First-principles data

r2SCAN gives KNiSnO<sub>4</sub> (C2, monoclinic) a highest magnetic moment on any atom of 1.61 Bohr magnetons, a saturation magnetic polarisation J<sub>s</sub> of 0.00 T and an energy gain of the FM state over the most stable alternative spin configuration of -3 meV per magnetic atom.

HSE06 gives CuNi(TeO<sub>3</sub>)<sub>2</sub> (P2<sub>1</sub>/c, monoclinic) a calculated energy gap of 2.99 eV.

HSE06 predicts that RbAuS (Cmcm, orthorhombic) has a calculated energy gap of 2.88 eV.

PBE predicts that EuMgF<sub>4</sub> (Cmc2<sub>1</sub>, orthorhombic) has a highest magnetic moment on any atom of 6.75 Bohr magnetons, a saturation magnetic polarisation J<sub>s</sub> of 0.97 T and an energy gain of the FM state over the most stable alternative spin configuration of 0.0 meV per magnetic atom.

r2SCAN+U gives FePd<sub>2</sub>O<sub>6</sub> (P3, trigonal) an E<sub>form</sub> of -0.72 eV per atom.

r2SCAN gives Tl4MoO5 (P63) an E<sub>form</sub> of -1.30 eV per atom.

r2SCAN gives Mn<sub>3</sub>Fe<sub>5</sub>As<sub>4</sub> (P4mm, tetragonal) a mean atomic volume of 14.4 Å3/atom.

r2SCAN predicts that FeCoIrGa (F-43m, cubic) has a mass density of 12.22 g/cm3, a ΔE vs. competing phases of -26 meV per atom, a cohesive energy per atom of 5.20 eV per atom and a density of states at the Fermi level of 0.17 per eV per atom.

Experiment gives FeAl3 (C2/m) a linear thermal expansion coefficient of 15.2 10⁻⁶/K (300 to 900 K). PBEsol predicts that FeAl<sub>3</sub> (P4<sub>2</sub>/mnm, tetragonal) has a full-QHA α<sub>V</sub>/3 at 300 K (PBEsol) of 7.4 10⁻⁶/K and a fraction of the positive thermal expansion canceled by negative-Grüneisen modes at 300 K (PBEsol) of 4 %.

PBE gives TlAg<sub>6</sub>Te<sub>3</sub> (P6<sub>3</sub>, hexagonal) an E<sub>form</sub> of -0.09 eV per atom.

PBE gives CuInI4 (I-4) an E<sub>form</sub> of -0.42 eV per atom.

r2SCAN+rVV10 predicts that Rb<sub>2</sub>PtI<sub>6</sub> (P4/mnc, tetragonal) has a total magnetic moment per atom of 0.00 Bohr magnetons per atom.

r2SCAN+rVV10 predicts that RbMn<sub>2</sub>AsS (I4mm, tetragonal) has a mass density of 4.30 g/cm3, a ΔE vs. competing phases of -28 meV per atom and a cohesive energy per atom of 3.72 eV per atom.

r2SCAN gives MnCrIr<sub>2</sub>O<sub>5</sub>F<sub>3</sub> (Pmn2<sub>1</sub>, orthorhombic) an incompressibility of 182 GPa.

HSE06 predicts that RbTlF<sub>4</sub> (P-3m1, trigonal) has a mean atomic volume of 16.9 Å3/atom.

r2SCAN gives ZrTiGa (I4/mmm) a total magnetic moment per atom of 0.36 Bohr magnetons per atom.

r2SCAN gives LiGeN<sub>2</sub> (Pna2<sub>1</sub>, orthorhombic) a highest magnetic moment on any atom of 0.54 Bohr magnetons, a saturation magnetic polarisation J<sub>s</sub> of 0.25 T, an unsigned degree of spin polarisation at E<sub>F</sub> of 100 % and an energy gain of the FM state over the most stable alternative spin configuration of 11 meV per magnetic atom.

r2SCAN predicts that BaZnSbAs (P4/nmm) has an E<sub>form</sub> of -0.84 eV per atom.

r2SCAN gives ScFe<sub>3</sub>B<sub>2</sub> (P6/mmm, hexagonal) a total magnetic moment per atom of 0.78 Bohr magnetons per atom.

PBE gives LiMg<sub>2</sub>Ga (Fm-3m, cubic) a calculated energy gap of 0.00 eV.

HSEsol predicts that Ag<sub>2</sub>CdI<sub>4</sub> (I-42m, tetragonal) has an E<sub>form</sub> of -0.51 eV per atom.

r2SCAN predicts that LiRhZn<sub>2</sub> (Fm-3m, cubic) has an incompressibility of 117 GPa.

r2SCAN gives TaNi<sub>6</sub>Al (Fm-3m, cubic) a mean atomic volume of 11.5 Å3/atom.

r2SCAN predicts that Mn<sub>2</sub>NbSn (Fm-3m, cubic) has a mass density of 8.05 g/cm3, a cohesive energy per atom of 4.15 eV per atom and a density of states at the Fermi level of 0.394 per eV per atom.